Calculated properties

Q: What does GGA-PBEsol give for Pb2GaSbO6 in P4/mmm (+2% biaxial strain in the (100) plane, other dimensions held)?
A: The calculated bandgap energy is 0.38 eV.

Q: What does HSE06 hybrid DFT give for ScZnAlO4 in R3m (-1.2% biaxial strain in the (0001) plane)?
A: The calculated bandgap energy is 5.10 eV.